Calculated properties

Ru₅V₄Ti (P4/mmm)
functional: DFT (r2SCAN)
volume-normalised absorption cross-section of a small spherical particle in water over 400–700 nm: 6.8 μm²/μm³
volume-normalised absorption cross-section of a small spherical particle in water over 700–1350 nm: 4.2 μm²/μm³

AuZr₃N (Pm3̄m)
functional: DFT (r2SCAN)
volume-normalised absorption cross-section of a small spherical particle in water over 400–700 nm: 13 μm²/μm³
volume-normalised absorption cross-section of a small spherical particle in water over 700–1350 nm: 5.2 μm²/μm³

Au₅Ag (Cm)
functional: DFT (r2SCAN)
volume-normalised absorption cross-section of a small spherical particle in water over 400–700 nm: 32 μm²/μm³
volume-normalised absorption cross-section of a small spherical particle in water over 700–1350 nm: 0.90 μm²/μm³

Ir₅MgLa₂B₂ (P4/mbm)
functional: DFT (r2SCAN)
volume-normalised absorption cross-section of a small spherical particle in water over 400–700 nm: 14 μm²/μm³
volume-normalised absorption cross-section of a small spherical particle in water over 700–1350 nm: 6.1 μm²/μm³

SnLa₃Te₂ (Immm)
functional: r²SCAN+rVV10
volume-normalised absorption cross-section of a small spherical particle in water over 400–700 nm: 16 μm²/μm³
volume-normalised absorption cross-section of a small spherical particle in water over 700–1350 nm: 7.0 μm²/μm³

Ca5AuIn4 (P4/mmm)
functional: DFT (r2SCAN)
volume-normalised absorption cross-section of a small spherical particle in water over 400–700 nm: 29 μm²/μm³
volume-normalised absorption cross-section of a small spherical particle in water over 700–1350 nm: 5.5 μm²/μm³

Ba2AgIn3Sn4 (P-4m2)
functional: DFT (r2SCAN)
volume-normalised absorption cross-section of a small spherical particle in water over 400–700 nm: 13 μm²/μm³
volume-normalised absorption cross-section of a small spherical particle in water over 700–1350 nm: 5.3 μm²/μm³

Ni₃CoSc₂ (R3̄m)
functional: DFT (r2SCAN)
volume-normalised absorption cross-section of a small spherical particle in water over 400–700 nm: 16 μm²/μm³
volume-normalised absorption cross-section of a small spherical particle in water over 700–1350 nm: 3.9 μm²/μm³